First-principles data

Task: estimate the PW6B95-D3(BJ)//ωB97X-D3(BJ) result for the exit-channel complex of the gas-phase MoOCl$_{4}$ + Si(OSiH$_{3}$)$_{3}$ → MoOCl$_{3}$ + SiCl(OSiH$_{3}$)$_{3}$ reaction (doublet; second reactant: a molecular model of an E′ centre, which is a threefold Si with an unpaired electron; surface modeled: silica) (remark: not checked against measurements).
Answer: ΔH(298 K) relative to separated reactants -353.7 kJ/mol

Q: What does DD-r2SCAN give for C on Si's site in β-Si3N4 (space group P63/m) (in its lowest form at each charge) (remark: not checked against measurements)?
A: The Ω$_{rel}$ at q = 0 is -11.1 Å3, the biaxial strain coefficient of the formation energy, (001) plane, tensile strain positive, charge state q = 0 is 289 meV/%, the minimum ∂E$_{form}$/∂ε over orientations, uniaxial tension along [100] with lateral relaxation, charge state 0 is 66 meV/% and the strain sensitivity of the defect formation energy under [100] uniaxial tensile stress, signed maximum over orientations (q = 0) is 96 meV/%.

Task: estimate the hybrid DFT (HSE06) result for an undercoordinated Si site (three C neighbors, one dangling bond) to which F has been added near the boundary between SiO$_{2}$ and the polar planes of 4H-SiC (0.8 Å deep in 4H-SiC, interface 1, Si-face (0001) 4H-SiC/SiO$_{2}$) (remark: one site in one model).
Answer: net spin moment, q = 0 0.00 μ_B, nearest-neighbour distance of the F atom (F–Si), q = 0 1.59 Å and net atomic charge on the F atom from IAO population analysis, charge state 0 -0.52 e

Task: estimate the HSE06 on r2SCAN geometries result for an In atom (bonded to 5 O; 3.95 Å from the defect) at an O vacancy holding one H (charge +1; as H on metal; the missing O was bonded to 2 In and 1 Ga; nearest metals In at 2.0 Å, In at 2.2 Å, Ga at 2.9 Å, In at 3.3 Å and In at 3.9 Å) in amorphous indium gallium zinc oxide with an atomic ratio of In:Ga:Zn = 4:1:1 (remark: such values missed their lab check, which had only other elements; a learned potential made the glass; includes a lasting rearrangement of the glass).
Answer: ¹¹⁵In nuclear quadrupole coupling constant (C_Q) -206 MHz

Q: What does DD-r2SCAN give for an As substitutional on Si complexed with a H interstitial defect in α-quartz SiO$_{2}$ (net magnetization 1 μB (q = +1), 0 μB (q = 0), metastable geometry for q = 0) (remark: one charge is never the lowest (negative U); such values missed their lab check)?
A: The vertical transition energy for radiative electron capture, initial charge state +1 is 4.67 eV, the vertical absorption energy for exciting an electron from the defect at charge 0 to the conduction band is 8.53 eV, the vertical emission energy for radiative capture of a hole by the defect in charge state 0 is 2.05 eV and the E$_{abs}$ for hole photoemission to the valence band from q = +1 (vertical) is 5.91 eV.

Task: estimate the ωB97M-V/SMD//B3LYP-D4 with 12 explicit outer waters and a learned potential's vibrations result for the aqueous conversion of [Bi(C2H6O7P2)(H2O)6]⁺ (square antiprismatic, singlet, ligand bound by 2 phosphoryl O, protonated at alcohol O and phosphoryl O ×2) to [Bi(C2H6O7P2)(H2O)5]⁺ (pentagonal bipyramidal, singlet, ligand bound by 2 phosphoryl O, protonated at alcohol O and phosphoryl O ×2) (balanced by liquid water; ligand, in any protonation state: 1-hydroxyethane-1,1-diphosphonate) (remark: not checked against measurements; unsure by about 10 kJ/mol).
Answer: Gibbs energy change under standard-state conditions at 25 °C 12.0 kJ/mol

Task: estimate the rev-vdW-DF2 result for the reaction of Ru(CH$_{3}$)* with H* forming Ru* and CH$_{4}$* on Ru(0001) (remark: this method puts whole depositions too far uphill).
Answer: ΔE$_{rxn}$ (species adsorbed separately) 0.42 eV

Q: What does ωB97M-V/SMD//B3LYP-D4 give for the second intermediate in the aqueous cleavage of the Si-O bond of Si(OSiH3)2F-OSiH3 (a cluster model of SiO2) by water (helped by H3PO4) (3 further explicit waters, etchant at 1 mol/L, associative path; at this point: adduct)?
A: The WBI of the Si–O bond to the leaving group is 0.67, the IAO net charge q(Si) of the central atom is 1.90 e and the IAO charge on the leaving O is -1.01 e.

Q: What does transition-state theory on HSE06-D3(BJ)//r2SCAN+rVV10 give for the reaction O-H* + Ru(EtCp)(NC4H4) → O-Ru(NC4H4)* + EtCpH (Ru(EtCp)(NC4H4) = (ethylcyclopentadienyl)(pyrrolyl)ruthenium) on amorphous HfO$_{2}$ film surface with an areal OH density of 6.7/nm² (1.19 nm² slab cell, gas phase at 10 Pa) (remark: r2SCAN+rVV10 missed its lab check on sticking probabilities; one patch of a glass that a learned potential made; with estimated vibrations)?
A: The log10 of the first-order rate constant for reaction of the adsorbed species, in s⁻¹, at 250 °C is -13.4.

Task: estimate the PBEsol + Boltzmann transport with a constant relaxation time result for T2-phase Ta$_{5}$GeB$_{2}$ (r2SCAN-optimized geometry) (remark: the same calculation in r2SCAN missed its lab check on Hall coefficients for a constant mean free path).
Answer: low-field Hall coefficient R$_{0}$ for H ∥ a at T = 295 K 4.92 ×10⁻¹⁰ m³/C, initial slope dρ_H/dB of the ordinary Hall resistivity at 295 K for B ∥ c (negative if electron-like) 5.00 ×10⁻¹⁰ m³/C and ordinary R$_{H}$ at 295 K (low-field limit, directional average, negative if electron-like) 4.94 ×10⁻¹⁰ m³/C

Q: What does hybrid DFT (HSE06) give for a vanadium substituent on the W sublattice of unsupported monolayer 2H-WSe$_{2}$ (remark: such sites, shapes and spins missed their lab check)?
A: The N_↑ − N_↓ (q = -1) is 0.0 μ_B, the nearest-neighbour V–Se distance in charge state -1 is 2.47 Å and the Bader charge of the V atom in charge state -1 is 1.30 e.

Q: What does ωB97M-V//ωB97X-D3(BJ) give for the gas-phase ion-pair formation e⁻ + WF2(OH) → WF(OH)⁺ + F⁻ + e⁻ (remark: not checked against measurements; a ground state's spin is unsure)?
A: The reaction threshold energy from thermochemistry at 0 K is 9.71 eV.

Q: What does DFT (r2SCAN) give for a Ga atom (bonded to 5 O; 3.98 Å from the defect) at interstitial H (charge +1; as a hydroxyl; nearest metals In at 2.4 Å, In at 2.6 Å, Ga at 2.6 Å, Ga at 2.6 Å and Zn at 2.7 Å) in amorphous indium gallium zinc oxide with an atomic ratio of In:Ga:Zn = 3:2:1 (remark: such values missed their lab check; a learned potential made the glass)?
A: The nuclear quadrupole coupling constant C_Q of ⁷¹Ga is 20.9 MHz and the quadrupolar asymmetry parameter η$_{Q}$ is 0.43.

Task: estimate the ωB97M-V//r2SCAN+rVV10 result for the reaction Si-H* + MoO2Cl2 → Si-MoO2Cl* + HCl (ligand exchange on a hydrogen-ended surface) on 4H-SiC(0001), with one H on each top Si atom (0.98 nm² surface cell) (remark: not checked against measurements; a spin crossing wasn't calculated; on the hexagonally stacked one of this polytype's two terraces; the saddle covers only part of the step).
Answer: transition-state energy relative to the adsorbed state 1.16 eV and ΔE$_{TS}$ with reactants at infinite separation as reference 0.85 eV

Q: What does DFT (r2SCAN) give for polar orthorhombic (Pca21) HfO2 with Y on 12.5% of the cation sites and compensating vacancies on 3.12% of the O sites (stress-free, one quasi-random Hf28Y4O62 cell, uniform polarization reversal with oxygen crossing the cation planes, through Pbcm) (remark: not checked against measurements)?
A: The polarisation switching barrier is 190.0 meV per formula unit, the energy offset of the reversed-polarization state from the starting state, without dopant migration is 22.4 meV per formula unit and the half of the polarisation reversal 2P_s along the c-axis is 70.5 μC cm⁻².

Q: What does optB88-vdW//rev-vdW-DF2 give for VSi$_{2}$ (10$\bar{1}$2) (space group P6$_{2}$22) (outer planes as cut: Si/VSi/V/VSi at depths of 0.0/0.4/0.8/1.2 Å) (remark: not checked against measurements)?
A: The vacuum work function is 4.52 eV.
When VSi2 (P6222) is measured, the work function is 3.2 eV (298 K).

Q: What does DD-RSH-CAM give for Mo on Al's site in GaAl7N8 (space group Cm) (an ordered alloy, on the 4b site with 4 N neighbours at a mean 1.89 Å)?
A: The E$_{ZPL}$ (electron capture, initial charge +2) is 4.03 eV, the relaxation energy for electron capture in charge state +2 is 0.76 eV, the mean energy of the phonons coupled to electron capture by a center of charge +2 is 97 meV, the lower bound on the Huang–Rhys factor S for electron capture in charge state +2 is 7.8, the classical barrier for electron capture by multiphonon emission at a center of charge +2 is 3.55 eV and the E$_{em}$ (radiative e⁻ capture, initial charge +2) is 3.28 eV.

Q: What does HISS give for V_O + 2 H near the a-Al$_{2}$O$_{3}$/a-In$_{3}$GaZn$_{2}$O$_{8}$ interface (6.7 Å from interface 2 on the amorphous In$_{3}$GaZn$_{2}$O$_{8}$ side) (remark: one site in one model; the defect moves or rebonds away from this site; a lower structure may be missing; the passivant doesn't stay bonded at the defect; an unsure charge correction; not checked against measurements)?
A: The E$_{b}$ relative to 2 free H atoms (positive if bound), E$_{F}$ at the VBM of a-In$_{3}$GaZn$_{2}$O$_{8}$ is 10.51 eV and the E$_{bind}$(2 H) referenced to free atoms, positive for binding, at E$_{F}$ = midgap of a-In$_{3}$GaZn$_{2}$O$_{8}$ is 7.32 eV.

Q: What does rev-vdW-DF2 give for the (111) surface of PtSi (space group Pnma) (outer planes as cut: Si/Pt/Si/Si at depths of 0.0/0.3/0.4/0.5 Å, axes: 5.7 × 3.6 × 6.0 Å) (remark: not checked against measurements)?
A: The vacuum work function is 4.99 eV.
When PtSi (Pnma) is measured, the work function is 5.4 eV (300 K).

Q: What does r2SCAN+rVV10 give for initially unpassivated, dimerized diamond (100) in the symmetric (2×1) structure, after adsorbing 4.0 oxygen atoms per nm² (1.01 nm² surface cell) (remark: a rebuilt layer, which a real surface needn't reach; from a provisional projection; its electronic state is in doubt; r2SCAN+rVV10's magnetism here may be an artefact)?
A: The initial-state average ICOHP of the back bonds to C left unbroken, for surface C that gains 1 added O neighbours is -11.31 eV and the bond-averaged ICOHP for intact back bonds from surface C with 1 added O to neighboring C, after modification is -10.75 eV.

Q: What does LC-ωPBE-D3(BJ)/SMD//B3LYP-D4 give for hydrolysis of the Si–O bond in the SiO$_{2}$ cluster model SiF$_{3}$-OSi(OSiH$_{3}$)$_{3}$ by H2O in aqueous solution (associative mechanism, in pure water, 3 extra water molecules treated explicitly) (remark: this method missed its lab check)?
A: The Gibbs energy of activation at 25 °C taken as the largest increase from the reactants or any preceding minimum is 38.9 kJ/mol and the common logarithm of the transition-state theory (TST) rate per bond per second in pure water at 25 °C is 6.0.

Q: What does PBEsol + transition-state theory with r2SCAN vibrations give for CaSi (space group Cmcm) (Si-rich by 0.2 at.%) (remark: the same calculation in r2SCAN missed its lab check on diffusion in compounds; a lower path may exist)?
A: The E$_{a}$(Si, ∥ c, 300 °C) for net transport, non-tracer is 1.56 eV, the lg D of Si parallel to c at 100 °C, mass-transport diffusivity rather than tracer diffusivity, D in cm² s⁻¹ is -22.1, the lg D of Si parallel to c at 300 °C, mass-transport diffusivity rather than tracer diffusivity, D in cm² s⁻¹ is -15.5 and the lg D of Si parallel to c at 400 °C, mass-transport diffusivity rather than tracer diffusivity, D in cm² s⁻¹ is -13.4.

Q: What does rev-vdW-DF2 on r2SCAN+rVV10 geometries give for Hf adatom on free-standing 1L 1H-MoS$_{2}$ with a MoS6 nanopore (one Mo and all six S bonded to it absent) (remark: the same calculation in r2SCAN+rVV10 missed its lab check; the empty opening is metastable)?
A: The binding energy at the global-minimum site with respect to the free atom, positive if bound is 8.88 eV and the ΔE at the most stable site, relative to an adatom on the defect-free sheet is -6.26 eV.

Q: What does scalar-relativistic r2SCAN give for an isolated system of one neutral chromium atom and one neutral yttrium atom (screened-to-unscreened ratio of the internuclear potential, for the lowest state found) (remark: not checked against measurements)?
A: The screening function at an interatomic distance of 0.25 Å is 0.180, the screening function at an interatomic distance of 0.3 Å is 0.143, the screening function at an interatomic distance of 0.35 Å is 0.112, the screening function at an interatomic distance of 0.4 Å is 0.0882, the screening function at an interatomic distance of 0.45 Å is 0.0711 and the screening function at an interatomic distance of 0.5 Å is 0.0581.

Task: estimate the ωB97M-V//ωB97X-D3(BJ) result for the gas-phase dissociation InMe2(acac)⁻ → InMe2⁻ + acac (acac: acetylacetonato) (remark: not checked against measurements).
Answer: dissociation energy D_0 3.07 eV

Task: estimate the PBE0-D4//rev-vdW-DF2 result for solid Ti2(C6H15NSi)2(NMe2)4 (C6H15NSi has SMILES CC(C)(C)[Si](C)(C)[N-2]) (molecular crystal, space group P21/c, Z = 2 in the primitive cell) (remark: the same calculation in rev-vdW-DF2 missed its lab check on differences between like compounds; melting and decomposition are ignored; this method overstates metal-organics' vapor pressures, on average over tenfold).
Answer: log10 VP (Pa, 25 °C) -1.4, log10 VP (Pa, 125 °C) 3.7, log10 VP (Pa, 175 °C) 5.4, log10 VP (Pa, 225 °C) 6.8 and temperature at which the vapour pressure of the solid reaches 1 Torr 360 K

Task: estimate the CCSD(T)//ωB97X-D3(BJ) result for the gas-phase silylation Pt(CH2CHCH2)2 + SiH4 → Pt(CH2CHCH2)(SiH3) + CH3CHCH2 (remark: not checked against measurements).
Answer: 298 K reaction enthalpy 65.4 kJ/mol

Task: estimate the r2SCAN on HSE06 geometries result for a F substitutional on O complexed with an Al-site vacancy in corundum (Al$_{2}$O$_{3}$) (charge 0, spin 1, about C1 symmetry, nucleus: O with 4 Al at 1.86 to 2.07 Å, 2.28 Å from the atom with the most spin).
Answer: ¹⁷O quadrupole coupling constant 3.32 MHz and N↑ − N↓ in the atom's Voronoi cell 0.147 electrons

Task: estimate the hybrid DFT (HSE06) result for RbC$_{8}$ (space group Fddd) (r2SCAN-relaxed structure, a < b < c).
Answer: Sharvin conductance per unit area through the (001) plane 0.0730 ×10¹⁵ S/m², Sharvin conductance per unit area through the (100) plane 0.416 ×10¹⁵ S/m², Sharvin conductance per unit area through the (010) plane 0.399 ×10¹⁵ S/m², Sharvin conductance per unit area through the (110) plane 0.398 ×10¹⁵ S/m², Sharvin conductance per unit area through the (101) plane 0.408 ×10¹⁵ S/m² and Sharvin conductance per unit area through the (011) plane 0.375 ×10¹⁵ S/m²

Task: estimate the ωB97X-D3(BJ) result for gaseous LaO(OH) (name: hydroxooxolanthanum).
Answer: zero-point energy E$_{ZP}$ 0.389 eV

Q: What does ωB97M-V//ωB97X-D3(BJ) give for the gas-phase dissociation MoCp2Cl2⁻ (in loosely held pieces) → MoCpCl2⁻ + Cp (remark: not checked against measurements)?
A: The dissociation energy D_0 is 2.48 eV.

Q: What does DFT (r2SCAN) give for W at a substitutional site in Al (space group Fm$\bar{3}$m)?
A: The defect relaxation volume (216-site supercell) is -2.9 Å3 and the d$_{min}$(defect–Al) is 2.77 Å.